- amorphous indium gallium zinc oxide with an atomic ratio of In:Ga:Zn = 1:4:1, O atom (neighbours Ga at 1.90 Å (which has 4 O), Ga at 1.93 Å (4 O), Ga at 1.94 Å (5 O)), non-defective cell, melt-quench realization 7, spectrum broadened by 1 eV, photon energies calibrated using the experimental ZnO peak: LAK with a full core hole on r2SCAN geometries (remark: not checked against measurements; a learned potential made the glass) peak cross-section of the O K-edge absorption (1st of 3 peaks) 1.26 Mb, peak cross-section of the O K-edge absorption (2nd of 3 peaks) 0.97 Mb, peak cross-section of the O K-edge absorption (3rd of 3 peaks) 0.55 Mb
- amorphous InGaZnO4 cooled from the melt at 3 K/ps, O atom (neighbours Zn at 2.00 Å (which has 5 O), Zn at 2.02 Å (5 O), Zn at 2.05 Å (4 O), In at 2.18 Å (5 O)), non-defective cell, melt-quench realization 5, spectrum broadened by 1 eV, photon energies calibrated using the experimental ZnO peak: LAK with a full core hole on r2SCAN geometries (remark: not checked against measurements; a learned potential made the glass) peak cross-section of the O K-edge absorption (1st of 3 peaks) 0.84 Mb, peak cross-section of the O K-edge absorption (2nd of 3 peaks) 0.92 Mb, peak cross-section of the O K-edge absorption (3rd of 3 peaks) 0.38 Mb
- amorphous indium gallium zinc oxide with an atomic ratio of In:Ga:Zn = 4:1:1, O atom (neighbours Zn at 1.97 Å (which has 5 O), In at 2.05 Å (5 O), In at 2.13 Å (6 O)), non-defective cell, melt-quench realization 7, spectrum broadened by 1 eV, photon energies calibrated using the experimental ZnO peak: r2SCAN with half a core hole (remark: not checked against measurements; a learned potential made the glass) peak cross-section of the O K-edge absorption (1st of 2 peaks) 1.04 Mb, peak cross-section of the O K-edge absorption (2nd of 2 peaks) 0.82 Mb
- amorphous indium gallium zinc oxide with an atomic ratio of In:Ga:Zn = 1:2:1, O atom (neighbours Ga at 1.83 Å (which has 4 O), Ga at 1.86 Å (4 O), In at 2.14 Å (6 O)), non-defective cell, melt-quench realization 6, spectrum broadened by 1 eV, photon energies calibrated using the experimental ZnO peak: LAK with a full core hole on r2SCAN geometries (remark: not checked against measurements; a learned potential made the glass) peak cross-section of the O K-edge absorption (1st of 2 peaks) 0.96 Mb, peak cross-section of the O K-edge absorption (2nd of 2 peaks) 0.84 Mb
- amorphous indium gallium zinc oxide with an atomic ratio of In:Ga:Zn = 3:2:1, O atom (neighbours Ga at 1.88 Å (which has 5 O), Zn at 1.98 Å (4 O), In at 2.12 Å (6 O), Ga at 2.22 Å (5 O)), non-defective cell, melt-quench realization 4, spectrum broadened by 1 eV, photon energies calibrated using the experimental ZnO peak: r2SCAN with a full core hole (remark: not checked against measurements; a learned potential made the glass) peak cross-section of the O K-edge absorption (1st of 2 peaks) 1.27 Mb, peak cross-section of the O K-edge absorption (2nd of 2 peaks) 0.85 Mb
- amorphous In-Zn oxide (In:Zn = 5:1), O atom (neighbours In at 2.14 Å (which has 6 O), In at 2.16 Å (5 O), In at 2.16 Å (6 O), In at 2.32 Å (6 O)), defect-free, quenched sample 1, 1 eV broadening, energy scale calibrated to ZnO's measured peak: r2SCAN with half a core hole (remark: not checked against measurements; a learned potential made the glass) peak cross-section of the O K-edge absorption (1st of 3 peaks) 1.13 Mb, peak cross-section of the O K-edge absorption (2nd of 3 peaks) 0.78 Mb, peak cross-section of the O K-edge absorption (3rd of 3 peaks) 0.95 Mb
- amorphous In-Zn oxide (In:Zn = 2:1), O atom (of a hydroxyl; neighbours In at 2.21 Å (which has 6 O), In at 2.30 Å (5 O), In at 2.37 Å (6 O); H at 0.970 Å; 0.97 Å from the defect) at interstitial H (charge +1; as a hydroxyl; nearest metals In at 2.6 Å, In at 2.6 Å, In at 2.9 Å, In at 3.4 Å and In at 3.5 Å), 1 eV broadening, energy scale calibrated to ZnO's measured peak: LAK with a full core hole on r2SCAN geometries (remark: not checked against measurements; a learned potential made the glass) peak cross-section of the O K-edge absorption (1st of 2 peaks) 1.73 Mb, peak cross-section of the O K-edge absorption (2nd of 2 peaks) 0.70 Mb
- non-crystalline In-Ga oxide of metal composition In:Ga = 1:5, O atom (neighbours Ga at 1.86 Å (which has 4 O), Ga at 1.90 Å (5 O), Ga at 1.90 Å (5 O)), non-defective cell, melt-quench realization 6, spectrum broadened by 1 eV, photon energies calibrated using the experimental ZnO peak: r2SCAN with a full core hole (remark: not checked against measurements; a learned potential made the glass) peak cross-section of the O K-edge absorption (1st of 2 peaks) 0.99 Mb, peak cross-section of the O K-edge absorption (2nd of 2 peaks) 1.39 Mb
- non-crystalline Ga-Zn oxide of metal composition Ga:Zn = 1:2, O atom (neighbours Zn at 1.92 Å (which has 4 O), Zn at 1.93 Å (4 O), Zn at 1.95 Å (5 O), Zn at 2.07 Å (5 O)), non-defective cell, melt-quench realization 6, spectrum broadened by 1 eV, photon energies calibrated using the experimental ZnO peak: r2SCAN with a full core hole (remark: not checked against measurements; a learned potential made the glass) peak cross-section of the O K-edge absorption (1st of 3 peaks) 0.85 Mb, peak cross-section of the O K-edge absorption (2nd of 3 peaks) 1.02 Mb, peak cross-section of the O K-edge absorption (3rd of 3 peaks) 0.53 Mb
- non-crystalline In-Zn oxide of metal composition In:Zn = 1:5, O atom (neighbours Zn at 1.96 Å (which has 4 O), Zn at 1.98 Å (5 O), In at 2.13 Å (5 O), Zn at 2.23 Å (4 O)), non-defective cell, melt-quench realization 2, spectrum broadened by 1 eV, photon energies calibrated using the experimental ZnO peak: r2SCAN with a full core hole (remark: not checked against measurements; a learned potential made the glass) peak cross-section of the O K-edge absorption (1st of 3 peaks) 0.94 Mb, peak cross-section of the O K-edge absorption (2nd of 3 peaks) 0.89 Mb, peak cross-section of the O K-edge absorption (3rd of 3 peaks) 0.52 Mb
- amorphous indium gallium zinc oxide with an atomic ratio of In:Ga:Zn = 1:3:6, O atom (neighbours Ga at 1.87 Å (which has 4 O), Zn at 1.99 Å (4 O), Zn at 2.02 Å (4 O), Zn at 2.26 Å (3 O); 3.45 Å from the defect) at an O vacancy (charge 0; the missing O was bonded to 4 Zn; nearest metals Zn at 1.6 Å, Zn at 1.8 Å, Zn at 1.8 Å, Zn at 2.9 Å and Zn at 3.1 Å), spectrum broadened by 1 eV, photon energies calibrated using the experimental ZnO peak: r2SCAN with a full core hole (remark: not checked against measurements; a learned potential made the glass) peak cross-section of the O K-edge absorption (the only peak) 1.21 Mb
- amorphous indium gallium zinc oxide with an atomic ratio of In:Ga:Zn = 2:1:2, O atom (neighbours Zn at 2.01 Å (which has 4 O), In at 2.03 Å (4 O), In at 2.10 Å (5 O)), non-defective cell, melt-quench realization 6, spectrum broadened by 1 eV, photon energies calibrated using the experimental ZnO peak: LAK with a full core hole on r2SCAN geometries (remark: not checked against measurements; a learned potential made the glass) peak cross-section of the O K-edge absorption (1st of 4 peaks) 0.89 Mb, peak cross-section of the O K-edge absorption (2nd of 4 peaks) 0.78 Mb, peak cross-section of the O K-edge absorption (3rd of 4 peaks) 0.41 Mb, peak cross-section of the O K-edge absorption (4th of 4 peaks) 0.47 Mb
- amorphous In-Ga oxide (In:Ga = 1:2), O atom (neighbours Ga at 1.79 Å (which has 4 O), In at 2.02 Å (5 O), In at 2.12 Å (6 O)), defect-free, quenched sample 3, 1 eV broadening, energy scale calibrated to ZnO's measured peak: r2SCAN with a full core hole (remark: not checked against measurements; a learned potential made the glass) peak cross-section of the O K-edge absorption (1st of 3 peaks) 0.99 Mb, peak cross-section of the O K-edge absorption (2nd of 3 peaks) 0.71 Mb, peak cross-section of the O K-edge absorption (3rd of 3 peaks) 0.91 Mb
- amorphous Ga-Zn oxide (Ga:Zn = 1:5), O atom (neighbours Ga at 1.83 Å (which has 4 O), Zn at 1.93 Å (4 O), Zn at 1.94 Å (4 O)), defect-free, quenched sample 2, 1 eV broadening, energy scale calibrated to ZnO's measured peak: r2SCAN with half a core hole (remark: not checked against measurements; a learned potential made the glass) peak cross-section of the O K-edge absorption (1st of 4 peaks) 1.07 Mb, peak cross-section of the O K-edge absorption (2nd of 4 peaks) 1.02 Mb, peak cross-section of the O K-edge absorption (3rd of 4 peaks) 0.60 Mb, peak cross-section of the O K-edge absorption (4th of 4 peaks) 0.63 Mb
- amorphous indium gallium zinc oxide with an atomic ratio of In:Ga:Zn = 1:3:2, O atom (neighbours Ga at 1.84 Å (which has 4 O), Ga at 1.87 Å (4 O), In at 2.15 Å (5 O)), non-defective cell, melt-quench realization 6, spectrum broadened by 1 eV, photon energies calibrated using the experimental ZnO peak: r2SCAN with a full core hole (remark: not checked against measurements; a learned potential made the glass) peak cross-section of the O K-edge absorption (1st of 2 peaks) 1.18 Mb, peak cross-section of the O K-edge absorption (2nd of 2 peaks) 1.07 Mb
- non-crystalline Ga-Zn oxide of metal composition Ga:Zn = 5:1, O atom (neighbours Ga at 1.80 Å (which has 4 O), Ga at 1.86 Å (6 O), Ga at 2.33 Å (5 O); 3.69 Å from the defect) at an O vacancy (charge 0; the missing O was bonded to 3 Ga; nearest metals Ga at 1.3 Å, Ga at 1.4 Å, Ga at 3.0 Å, Ga at 3.2 Å and Ga at 3.5 Å), spectrum broadened by 1 eV, photon energies calibrated using the experimental ZnO peak: r2SCAN with half a core hole (remark: not checked against measurements; a learned potential made the glass; includes a lasting rearrangement of the glass) peak cross-section of the O K-edge absorption (1st of 2 peaks) 0.97 Mb, peak cross-section of the O K-edge absorption (2nd of 2 peaks) 1.00 Mb
- amorphous Ga-Zn oxide (Ga:Zn = 2:1), O atom (of a hydroxyl; neighbours Ga at 1.95 Å (which has 5 O), Zn at 2.10 Å (4 O), Zn at 2.10 Å (5 O); H at 1.000 Å; 1.0 Å from the defect) at interstitial H (charge +1; as a hydroxyl; nearest metals Ga at 2.4 Å, Zn at 2.5 Å, Zn at 2.5 Å, Ga at 2.7 Å and Ga at 2.8 Å), 1 eV broadening, energy scale calibrated to ZnO's measured peak: r2SCAN with a full core hole (remark: not checked against measurements; a learned potential made the glass) peak cross-section of the O K-edge absorption (the only peak) 1.68 Mb
- non-crystalline In-Ga oxide of metal composition In:Ga = 2:1, O atom (neighbours Ga at 1.88 Å (which has 5 O), In at 2.07 Å (5 O), In at 2.22 Å (6 O); 3.53 Å from the defect) at an O vacancy (charge +2; the missing O was bonded to 2 In and 1 Ga; nearest metals Ga at 2.6 Å, In at 2.6 Å, In at 2.8 Å, In at 3.2 Å and In at 3.4 Å), spectrum broadened by 1 eV, photon energies calibrated using the experimental ZnO peak: r2SCAN with half a core hole (remark: not checked against measurements; a learned potential made the glass; includes a lasting rearrangement of the glass) peak cross-section of the O K-edge absorption (1st of 4 peaks) 1.13 Mb, peak cross-section of the O K-edge absorption (2nd of 4 peaks) 0.76 Mb, peak cross-section of the O K-edge absorption (3rd of 4 peaks) 0.78 Mb, peak cross-section of the O K-edge absorption (4th of 4 peaks) 0.49 Mb
- Ga2O3 in the amorphous state, O atom (neighbours Ga at 1.83 Å (which has 4 O), Ga at 1.85 Å (4 O), Ga at 2.01 Å (5 O)), non-defective cell, melt-quench realization 8, spectrum broadened by 1 eV, photon energies calibrated using the experimental ZnO peak: r2SCAN with half a core hole (remark: not checked against measurements; a learned potential made the glass) peak cross-section of the O K-edge absorption (1st of 2 peaks) 1.37 Mb, peak cross-section of the O K-edge absorption (2nd of 2 peaks) 1.13 Mb
- amorphous In-Ga-Zn oxide (In:Ga:Zn = 1:1:2), O atom (neighbours Zn at 1.91 Å (which has 4 O), Zn at 2.02 Å (4 O), Zn at 2.03 Å (4 O), In at 2.19 Å (5 O)), defect-free, quenched sample 8, 1 eV broadening, energy scale calibrated to ZnO's measured peak: LAK with a full core hole on r2SCAN geometries (remark: not checked against measurements; a learned potential made the glass) peak cross-section of the O K-edge absorption (1st of 3 peaks) 0.97 Mb, peak cross-section of the O K-edge absorption (2nd of 3 peaks) 1.04 Mb, peak cross-section of the O K-edge absorption (3rd of 3 peaks) 0.82 Mb
- non-crystalline In-Zn oxide of metal composition In:Zn = 1:3, O atom (neighbours Zn at 1.97 Å (which has 4 O), Zn at 2.02 Å (4 O), Zn at 2.04 Å (4 O), In at 2.22 Å (6 O)), non-defective cell, melt-quench realization 5, spectrum broadened by 1 eV, photon energies calibrated using the experimental ZnO peak: r2SCAN with a full core hole (remark: not checked against measurements; a learned potential made the glass) peak cross-section of the O K-edge absorption (1st of 2 peaks) 1.17 Mb, peak cross-section of the O K-edge absorption (2nd of 2 peaks) 0.43 Mb
- amorphous indium gallium zinc oxide with an atomic ratio of In:Ga:Zn = 4:2:3, O atom (neighbours Ga at 1.90 Å (which has 4 O), Zn at 2.06 Å (4 O), In at 2.10 Å (4 O), In at 2.29 Å (5 O); 2.2 Å from the defect) at an O vacancy (charge +2; the missing O was bonded to 2 In, 1 Ga and 1 Zn; nearest metals In at 2.1 Å, Zn at 2.3 Å, Ga at 2.5 Å, In at 2.7 Å and In at 3.4 Å), spectrum broadened by 1 eV, photon energies calibrated using the experimental ZnO peak: LAK with a full core hole on r2SCAN geometries (remark: not checked against measurements; a learned potential made the glass) peak cross-section of the O K-edge absorption (1st of 4 peaks) 0.89 Mb, peak cross-section of the O K-edge absorption (2nd of 4 peaks) 0.87 Mb, peak cross-section of the O K-edge absorption (3rd of 4 peaks) 0.66 Mb, peak cross-section of the O K-edge absorption (4th of 4 peaks) 0.47 Mb
- amorphous In-Ga-Zn oxide (In:Ga:Zn = 3:1:1), O atom (neighbours In at 2.13 Å (which has 5 O), In at 2.13 Å (6 O), In at 2.14 Å (6 O), In at 2.35 Å (5 O)), defect-free, quenched sample 8, 1 eV broadening, energy scale calibrated to ZnO's measured peak: r2SCAN with half a core hole (remark: not checked against measurements; a learned potential made the glass) peak cross-section of the O K-edge absorption (1st of 3 peaks) 1.07 Mb, peak cross-section of the O K-edge absorption (2nd of 3 peaks) 1.00 Mb, peak cross-section of the O K-edge absorption (3rd of 3 peaks) 0.96 Mb
- non-crystalline Ga-Zn oxide of metal composition Ga:Zn = 1:1, O atom (neighbours Ga at 1.83 Å (which has 4 O), Zn at 1.97 Å (4 O), Zn at 2.07 Å (4 O), Zn at 2.31 Å (4 O)), non-defective cell, melt-quench realization 3, spectrum broadened by 1 eV, photon energies calibrated using the experimental ZnO peak: r2SCAN with half a core hole (remark: not checked against measurements; a learned potential made the glass) peak cross-section of the O K-edge absorption (the only peak) 1.71 Mb